Computed values

Li2RbTlTe2 [P4mm, tetragonal]
functional: LDA
mean atomic volume: 28.1 Å³ per atom

ZrPd2O6 [P-31m]
functional: HSE06
mean atomic volume: 11.2 Å³ per atom

La2FeGaC [P4/mmm], on the lattice of Sc2FeGaC
functional: HSE06
average DOS within approximately ±0.2 eV of the Fermi level: 0.578 states/eV per atom
spin polarisation in the vicinity of the Fermi level: 13.52 %
highest spin moment of any atom: 2.102 Bohr magnetons

PbAl2BaO6 [R-3, rhombohedral]
functional: SevenNet-0 (machine-learned potential)
GH: 39.39 GPa
polycrystalline Young's modulus (Hill): 102.1 GPa
stiffness matrix element C11: 183.0 GPa
stiffness matrix element C12: 67.48 GPa
stiffness matrix element C13: 33.57 GPa
stiffness matrix element C33: 134.9 GPa

PuRh2 [Fd-3m]
functional: SOGGA
average DOS within approximately ±0.2 eV of the Fermi level: 2.405 states/eV per atom
spin polarisation in the vicinity of the Fermi level: 80.04 %
highest spin moment of any atom: 4.952 Bohr magnetons

HfCrN [P4/nmm]
functional: BEEF-vdW
mean atomic volume: 12.0 Å³ per atom

PtTe [P6_3/mmc, hexagonal]
functional: r2SCAN
formation energy from the elements: -0.19 eV/atom

ceria (CeO2) [Fm-3m]
functional: HSE06
calculated bandgap: 3.63 eV
measured: band gap = 3.2 eV (cubic)

GaIn5Sb6 [P3m1, trigonal], under an applied pressure of 8 GPa
functional: PET-OMAD-S+D3(BJ) (machine-learned potential)
mean atomic volume: 28.5 Å³ per atom

CdTe [R-3m]
functional: PBEsol+D3
calculated bandgap: 0.66 eV
measured: CdTe (phase not stated): band gap = 1.5 eV (rounded value)

KTlAu2I4 [I222], -1.2% biaxial strain in the (010) plane
functional: MN12-SX
calculated bandgap: 3.37 eV

La2GeCl2 [R-3m]
functional: LDA (VWN)
calculated minimum direct band gap: 0.420 eV

Rh5Ta [Cmmm, orthorhombic], -0.5% (010) biaxial strain
functional: r2SCAN
average DOS within approximately ±0.2 eV of the Fermi level: 0.747 states/eV per atom
strain energy: 0.987 meV atom⁻¹
mean in-plane stress (negative in compression): -2.235 GPa

CrW4NbN6 [P-6m2, hexagonal], (0001)-layered antiferromagnetic order
functional: HSE06
magnetization M: 0.00 μB per atom

Sn4CrC5 [P3m1, trigonal]
functional: HSE06
calculated bandgap: 0.00 eV

4H-Ag [P63/mmc], +1.5% shear strain between [1-100] and [11-20]
functional: r2SCAN
calculated bandgap: 0.00 eV
measured: unstrained Ag (Fm-3m): band gap = 0 eV (a metal, no gap)

Zn7CdTe8 [R3m, rhombohedral]
functional: AM05
remark: doubtful: it includes the strain energy of another functional's geometry
formation energy from the elements: -0.28 eV/atom

Au2SnF8 [P-1, triclinic]
functional: SevenNet-l3i5+D3(BJ) (machine-learned potential)
compression modulus: 21 GPa

AlCd2AgSe4 [Amm2, orthorhombic]
functional: PET-MAD-S 1.6 (machine-learned potential)
mean atomic volume: 27.0 Å³ per atom

CdMg4Se2Te3 [R3m, rhombohedral]
functional: PBEsol
formation energy from the elements: -0.84 eV/atom

Sn2PdCo [P-3m1, trigonal]
functional: PBEsol
average DOS within approximately ±0.2 eV of the Fermi level: 0.569 states/eV per atom
average electron speed at the Fermi level: 6.242 10⁵ m/s

SrBr2 [P6_3/mmc, hexagonal]
functional: SCAN
formation energy from the elements: -2.36 eV/atom
measured: SrBr2 (P4/n): formation enthalpy = -715.9 kJ/mol (298 K)

β-brass (ZnCu) [Pm-3m, cubic], -0.75% (111) biaxial strain
functional: LDA
remark: without LO-TO splitting
highest-frequency Γ mode without LO–TO splitting: 249 cm^-1

MgGeS3 [Pnma]
functional: HSE06
calculated bandgap: 1.09 eV